Computed values

According to OFR2, IrCu5 in R32 has a calculated bandgap energy of 0.00 eV.
According to r2SCAN meta-GGA, HfTi2N in Cmmm has an a of 4.586 angstrom, a b of 8.470 angstrom, a unit-cell parameter c of 3.050 angstrom, a density of 8.081 g cm⁻³ and an average nearest-neighbour interatomic distance of 2.112 angstrom.
At the LDA+U level, Cs3NbO4 in Imm2 (remark: doubtful) shows a directionally averaged hole effective mass (harmonic mean) of 4.870 m₀.
At the HSE06 hybrid DFT level, KBa2O6I in R-3 (-0.8% uniaxial strain along [11-20]) (remark: doubtful: the cells may differ in a second way, such as a distortion that only some of them made, so their differences needn't come from the stated change) shows a calculated smallest direct gap of 5.173 eV, a strain energy per atom of -0.109 meV/atom and a uniaxial stress (tension positive) of 0.220 GPa.